Simulation summary

r2SCAN+rVV10 run on BaSr₂CaCl₈ (Pmmm, orthorhombic) finished: hole mass (along a) = 1.2 m_e, hole mass (along b) = 1.3 m_e, hole mass (along c) = 1.3 m_e
r2SCAN run on orthorhombic RbH₂AsO₄ finished: hole mass (along b) = 13 m_e, hole mass (along c) = 25 m_e, hole mass (along a) = 30 m_e
r2SCAN run on BaSr₂TeO₆ (P2₁/c, monoclinic) finished: hole mass (at 5° from the normal to the ab plane) = 2.3 m_e, hole mass (along b) = 5.1 m_e, hole mass (at 5° from a) = 6.6 m_e
r2SCAN+U run on Ra2La2NiW2O12 (R-3m) finished: hole mass (in the ab plane) = 1.4 m_e, hole mass (along c) = 32 m_e
r2SCAN+rVV10 run on Rb₄Sn₃Cl₁₀ (I4/mmm, tetragonal) finished: hole mass (in the ab plane) = 0.12 m_e
r2SCAN+U+rVV10 run on NaTl2TiCl6 (P-1) finished: hole mass (at 2° from a) = 3.1 m_e, hole mass (at 2° from b) = 9.9 m_e
r2SCAN+U run on BaYFeO₄ (Pnma, orthorhombic) finished: hole mass (along b) = 0.84 m_e, hole mass (along a) = 6.5 m_e, hole mass (along c) = 18 m_e
r2SCAN+rVV10 run on C₈H₁₄N₆S₂Zn (P-1, triclinic) finished: hole mass (at 15° from a) = 2.0 m_e, hole mass (at 4° from c) = 4.6 m_e, hole mass (at 4° from the normal to the ac plane) = 15 m_e
r2SCAN run on LiCuF5 (C2/c) finished: hole mass (along [101]) = 0.24 m_e, hole mass (along [10−1]) = 30 m_e, hole mass (along b) = 37 m_e
r2SCAN run on Na₂Mg₂RuH₈ (Pbam, orthorhombic) finished: hole mass (along b) = 4.1 m_e, hole mass (along c) = 4.7 m_e, hole mass (along a) = 7.8 m_e
r2SCAN+rVV10 run on Ba₂La₂Se₅ (Cmce, orthorhombic) finished: hole mass (along b) = 0.65 m_e, hole mass (along c) = 0.68 m_e, hole mass (along a) = 9.5 m_e
r2SCAN run on Sr₃Zr₂O₇ (I4/mmm, tetragonal) finished: hole mass (in the ab plane) = 2.5 m_e, hole mass (along c) = 1.2 m_e